Crystal & Method & Surface energy per unit area [J/m^2] \\
\hline
CsCl-type RhBe(210) surface & r²SCAN & 2.54 \\